Simulation summary

V2MoO8 (space group Cmm2), -2.25% uniaxial strain along [010], other dimensions held by TASK → calculated direct band gap 1.994 eV
GaInZnSe3Te (space group P1, No. 1) by DFT-r2SCAN → εs 10